Compound & System & Theory & Remark & Total spin-up minus spin-down population of the Ca atoms [electrons] & Total spin-up minus spin-down population of the O atoms [electrons] & Total spin-up minus spin-down population of the Zr atoms [electrons] \\
\hline
baddeleyite (zirconia) & complex formed by an O vacancy defect and a Ca atom occupying a Zr lattice site (Vac_O–Ca_Zr), charge +1, spin 1/2, on the O site with 3 Zr at a mean 2.09 Å, about C1 symmetry & HSE06 & this charge is never the stable one & 0.00 & 1.03 & -0.03 \\